Computed values

crystal  space group  system  theory  remark  machine-learned force field (MLFF) energy of side-by-side H2S dissociation products at MLFF-optimized geometries [eV]
tetragonal TaPd5Te2  I4/mmm, No. 139  (001) face  PET-MAD, on structures that it relaxed and DFT didn't  on (001), S next to Te, H to Pd and Te  1.40